Compound	Symmetry	Case	Method	Ru magnetic moment [μB]
Ag	Fm-3m, no. 225	Ru substitutional	RPBE on r²SCAN geometries	1.35